Computed values

formula, symmetry, functional, modulus of elasticity in shear [GPa], Young's modulus (Y) [GPa], Poisson's ratio ν, theoretical density [g/cm3], incompressibility K [GPa], universal anisotropy index A^U
VRh4Ga3, No. 123, r²SCAN, 77.4, 207, 0.34, 10.2, 210, 0.64
Zr2Pd3Au, No. 99, r²SCAN, 62.0, 165, 0.33, 11, 164, 0.72
MgIr4B3, No. 47, r²SCAN, 116, 301, 0.30, 14.5, 247, 0.71
Sc8CoAl2, No. 71, r²SCAN, 43.7, 108, 0.23, 3.38, 67.7, 0.23
MgNi5, No. 65, r²SCAN, 82.4, 212, 0.28, 7.76, 164, 1.1
Mg3WIr4, No. 123, r²SCAN, 107, 272, 0.27, 14.4, 198, 0.36
Na17Al5O16, No. 8, r²SCAN, 38.7, 97.2, 0.26, 2.58, 66.3, 0.05
AgZn6Al2, No. 12, r²SCAN, 34.6, 88.9, 0.29, 6.36, 52.6, 5.6
ZrPd6In, No. 123, r²SCAN, 71.5, 188, 0.32, 11, 171, 0.35
Zr2Pd3Ag, P4mm, r²SCAN, 57.5, 153, 0.33, 9.60, 152, 0.81
Ca5AgAu4, P4/mmm, r²SCAN, 20.2, 53.6, 0.33, 7.66, 51.8, 0.06
Sr4PbPt4O11, No. 2, r²SCAN, 46.6, 120, 0.29, 8.76, 94.5, 0.27